DFT results

compound	method	interface energy [J/m²]
Si (111)–Gd5Si3 interface, with B segregated at the interface	r2SCAN	0.09
YZn3 on 6H-SiC(000-1)	r2SCAN	1.46
AlGaSb2 (001)–Ti3Pd5 interface	r2SCAN	0.07
4H-SiC (0001)–NbRh3 interface	r2SCAN	0.64
AlN (000-1)–LaRh3 interface	r2SCAN	1.70
TiPt3 on AlN(10-10)	r2SCAN	2.00
InGaAs2 (110)–ScSn2 interface	r2SCAN	0.14
4H-SiC (0001)–Pt3Pb interface	r2SCAN	-0.19
c-BN (001)–Zr2Rh interface	r2SCAN	1.63
AlSb (110)–Ni3Sn4 interface	r2SCAN	0.82
α-Ga2O3 (11-20)–VZn3 interface	r2SCAN	0.28
AlGaN2 (0001)–Zr2Rh interface	r2SCAN	-0.72
Si (100)–Ta2AlC interface	r2SCAN	0.82
TaNi3 on F-terminated diamond(111)	r2SCAN	-3.02
Si (110)–HfSi2 interface, with P segregated at the interface	r2SCAN	0.98
Zr2Si on Si(110), with segregated Er	r2SCAN	0.24
Ge (100)–ScAg4 interface	r2SCAN	0.40
ZnO (000-1)–Rh3Te2 interface	r2SCAN	1.22
F-terminated diamond (110)–Ti5Ge3 interface	r2SCAN	-6.03
β-Ga2O3 (-201)–Dy interface	r2SCAN	-7.17
H-terminated diamond (110)–TiTe interface	r2SCAN	-0.36
O-terminated diamond (100)–ZrGa2 interface	r2SCAN	-3.43
NbH2 on Si(001)	r2SCAN	1.01
Si (100)–Gd3Si5 interface, with C segregated at the interface	r2SCAN	1.16